* germanium carbide (GeC) (R3̄m, rhombohedral), (112̄0)-oriented surface, 9.8 Å thin film: LDA (remark: doubtful: it includes the strain energy of another functional's geometry) surface energy 1.88 J m-2
* YAlSc₈N₁₀ (Cmmm, orthorhombic): PBEsol computed VBM–CBM gap 0.00 eV
* tetratantalum hafnium pentacarbide (HfTa₄C₅) (R3̄m, rhombohedral), Nb substitutional on Hf (NbHf), 1 out of 4: r²SCAN cell length a 3.174 Å, cell parameter along the c axis 38.84 Å, ⟨d⟩ from the doped site to its 6 NNs 2.270 Å, relative change in volume per atom -0.488 %
* BaLa₂ZrO₆ (001) (P2₁/c, monoclinic), 12.0 Å thin film: PBEsol E_vac − E_VBM 4.22 eV
* In2AlGa3Sb2As4 (C2): r²SCAN ΔHf -0.34 eV/atom
* orthorhombic BaCl2 (Pnma), neutral Cl vacancy (3-fold site), 24-atom cell: r²SCAN net spin magnetisation per cell 1.003 μ_B, largest local spin magnetic moment μ_spin 0.020 μ_B
* zinc-blende gallium nitride (110) (F4̄3m, cubic), 11.3 Å thin film: PBE computed VBM–CBM gap 1.67 eV; vs experimental value: bulk GaN (zincblende, F-43m): band gap 3.3 eV (direct)
* carbon (C), substitutional B dopant (BC) in a sheet, x_B = 5.56%: PBE vacuum work function 5.37 eV
* Sn4As3 (R-3m): MACE-MPA-0 (machine-learned potential) ΔHf -0.08 eV/atom
* α-quartz SiO2 (P3121), Ga substituting for Si, 1 in 9: HSE06 computed maximum bandgap in the neighbourhood of the Fermi energy 6.306 eV, computed electronic gap between occupied and empty levels 0.246 eV, net spin magnetisation per cell 1 μ_B, largest local spin magnetic moment μ_spin 0.285 μ_B; vs experimental value: undoped SiO2 (quartz, P3121): band gap 9.0 eV (approximate)
* CdPbSSe (R3m, rhombohedral), In substitutional on Cd (InCd), 1 out of 7: PBE substitution energy 0.35 eV
* Hf₄CN₃ (112̄0) (R3̄m, rhombohedral), 8.0 Å thin film: PBEsol electronic DOS in a window of about ±0.2 eV centered on the Fermi energy 0.479 states/eV per atom
* yttrium tantalate (YTaO₄) (P2₁, monoclinic): PBE hole eff. mass (directional harmonic avg.) 1.930 m_0
* GaAl₂N₃ (112̄0) (P3̄m1, trigonal), 5.8 Å thin film: PBEsol+D3 E_vac − E_VBM 4.69 eV
* ordered Hf₀.₅Zr₀.₅C (101̄0) (R3̄m, rhombohedral), 4.7 Å thin film: PBEsol vacuum work function 3.91 eV
* HfCoNiSi₂ (100) (I4̄m2, tetragonal), 3.7 Å thin film: RPBE electronic DOS in a window of about ±0.2 eV centered on the Fermi energy 0.575 states/eV per atom